DFT results

bare Ru(0001), (benzene)(1,3-cyclohexadiene)ruthenium adsorbed on a full inhibitor layer of acetylacetone (enol) (bound by Hacac → C5H7O2* + ½ H2; 2.5 per nm²), less one molecule per cell,, 1.57 nm² cell by optB88-vdW//r2SCAN+rVV10 (remark: not checked against measurements) → molecular E_ads, negative for exothermic adsorption -0.99 eV